Calculated properties

[LDA] (10-10) SnPb2Si3Ge6 surface (#157), 18.7 Å thick film: electron work function = 4.2 eV
[WC] (11-20) ordered AlAs0.5Sb0.5 surface (#160), 6.2 Å thick film (remark: doubtful): electron work function = 5.0 eV
[optB86b-vdW] (111) L12 Cu3Au surface (#221), 4.3 Å thick film (remark: doubtful: the k-mesh, or the interpolation on it, may be too coarse): electron work function = 5.1 eV
[PBEsol] (11-20) TiHfCN surface (#160), 7.8 Å thick film: electron work function = 3.4 eV
[LDA] Li, (110) film, about 7 Å thick, with Ca for the outermost Li: electron work function = 2.3 eV
[LDA] (010) CoV2Se4 surface (#12), 8.3 Å thick film: electron work function = 5.0 eV
[PBE] (001) MnFe2CoNi2 surface (#10), 6.1 Å thick film: electron work function = 4.8 eV
[r2SCAN] (010) Ti3MoN2 surface (#44), 4.1 Å thick film: electron work function = 3.3 eV
[PBEsol] bct Sn (I4/mmm), (100) surface, 7.9 Å film: electron work function = 4.3 eV [observed: Sn (I41/amd): work function = 4.4 eV ((100) face)]
[PBEsol] (110) ordered Ta0.25Nb0.75 surface (#225), 7.0 Å thick film: electron work function = 4.8 eV
[PBEsol] (001) FeB-type HfSi surface, 12.9 Å thick film: electron work function = 4.1 eV
[PBEsol] (100) D022 VNi3 surface, 3.5 Å thick film: electron work function = 4.9 eV